compound & space group & case & theory & remark & result \\
\hline
BaMgGa3 & I-4m2 & neutral Ba-on-Mg antisite, 25-atom cell, from the pure elements & r²SCAN+SOC & doubtful: it includes the strain energy of another functional's geometry & defect formation energy 1.65 eV \\
AgBa2B2S6 & C2/m, monoclinic & - & DFT (r2SCAN) & - & atomic volume 23.3 Å3/atom \\
W5Ta6Ti (001) surface & Immm, orthorhombic & 13.6-Å-thick slab & HISS & - & work function 5.07 eV \\
RuPtNi2 & I-4m2 & (100) surface, 7.3 Å film & DFT (PBEsol) & - & density of electronic states g(E) within roughly 0.2 eV on either side of the Fermi level 1.659 states/eV per atom \\
IrCoZn6 & Pmm2 & neutral Zn vacancy (site 2 of 4), 32-atom cell & hybrid DFT (HSE06) & - & density of electronic states g(E) within roughly 0.4 eV on either side of the Fermi level 0.313 states/eV per atom \\
GaInSb2 (110) surface & I-42d, tetragonal & 13.4-Å-thick slab & HSE03 & - & electron affinity χ 3.82 eV \\
GeSi3 & Pm & neutral Si vacancy (site 11 of 12), 32-atom cell, Ge-rich & DFT-LDA & doubtful: it includes the strain energy of another functional's geometry & defect formation energy 3.34 eV \\
Al2GaNiRh2Ti3 & Amm2, orthorhombic & Nb incorporated on the Ti sublattice (NbTi) (site 1 of 2), dopant: Nb, 16.7% & DFT-LDA & - & density of electronic states g(E) within roughly 0.4 eV on either side of the Fermi level 0.593 states/eV per atom \\
AlY3N & Pm-3m, cubic & Pb incorporated on the Al sublattice (PbAl), 1/7 substitution & DFT (r2SCAN) & - & density of electronic states g(E) within roughly 0.4 eV on either side of the Fermi level 0.403 states/eV per atom \\
InAg5Sr (100) surface & I-4m2, tetragonal & 3.6-Å-thick slab & HSEsol & - & calculated band gap 0.00 eV \\
AlTlCu2Se4 & I-42m, tetragonal & Mn incorporated on the Cu sublattice (MnCu), 1/8 substitution & PBEsol+DMFT & - & largest long-lived d-shell local moment in the paramagnetic state 4.784 μB; largest instantaneous d-shell moment m_inst 4.808 μB \\
Fe2LaC2 & Fddd, orthorhombic & - & DFT (r2SCAN) & - & density of electronic states g(E) within roughly 0.2 eV on either side of the Fermi level 0.543 states/eV per atom \\
MgTl2SiTe2Se2 & C2 & - & TASK & - & me* 0.38 m0 \\
Ga2CuPdCa & I-4m2, tetragonal & - & hybrid DFT (HSE06) & - & density of electronic states g(E) within roughly 0.2 eV on either side of the Fermi level 0.359 states/eV per atom \\
Cr3Si-type PtTa3 & - & neutral interstitial O (O_{i}), supercell of 32 atoms, under tantalum-rich conditions & r²SCAN+D3(BJ)-ATM & doubtful: it includes the strain energy of another functional's geometry & defect formation energy -2.56 eV \\
Sc2YS3 (11-20) surface & P-3m1, trigonal & 7.4-Å-thick slab & DFT (r2SCAN) & - & E_surf 1.12 J m⁻² \\